3C-SiC [F-43m], Ag_{Si} defect, 3C polytype, charge +1, spin 1, about C3v symmetry, nucleus: C with 4 Si at 1.88 to 1.89 Å, 2.91 Å from the atom with the most spin, mean of 6 alike by r2SCAN on HSE06 geometries -> net unpaired spin inside the atomic Voronoi polyhedron 0.042 electrons
monoclinic HfO2 [P2_1/c], Si_{Hf}–Si_{Hf} complex, charge -1, spin 1/2, about C1 symmetry, nucleus: Si with 4 O at 1.66 to 1.72 Å, part of the defect, 3.97 Å from the atom with the most spin by r2SCAN on HSE06 geometries (remark: this charge is never the stable one) -> net unpaired spin inside the atomic Voronoi polyhedron 0.002 electrons